DFT results

cubic Co3Si [Fm-3m, No. 225] | DFT-HSE06 | electronic density of states near the Fermi level (within about 0.4 eV): 0.375 states/eV per atom | spin polarization P close to the Fermi level: -35.92 % | largest single-site spin moment (m_max): 1.991 μB